Simulation summary

Q: What does LDA give for CdMnTe$_{2}$ (space group R3m, no. 160) (at 2 GPa) (remark: not the ground state)?
A: The maximum atom-resolved spin moment is 4.697 μB.

Task: estimate the PBE result for Co$_{2}$CrBSb (space group Cmcm, no. 63).
Answer: maximum atom-resolved spin moment 2.360 μB

Task: estimate the HSE06 result for VAuO$_{2}$ (space group R$\bar{3}$m, no. 166).
Answer: maximum atom-resolved spin moment 0.827 μB

Q: What does PBEsol give for VFePd3Ni3 (space group P-4m2)?
A: The maximum atom-resolved spin moment is 3.109 μB.

Task: estimate the WC result for PdNi2 (space group I4/mmm) (spins alternating (110) planes).
Answer: maximum atom-resolved spin moment 0.230 μB

Q: What does PBE give for GaV$_{6}$ScGe$_{5}$ (space group P$\bar{6}$m2, no. 187)?
A: The maximum atom-resolved spin moment is 0.000 μB.

Task: estimate the PBE result for Mn$_{2}$LiN$_{2}$F$_{2}$ (space group Cm, no. 8) (+0.5% biaxial strain in the (001) plane) (remark: not the ground state).
Answer: maximum atom-resolved spin moment 3.764 μB, strain energy 0.211 meV/atom and mean in-plane stress σ$_{∥}$ (positive = tensile) 0.925 GPa

Task: estimate the optB88-vdW result for CaTi4O8 (space group R-3m).
Answer: maximum atom-resolved spin moment 0.454 μB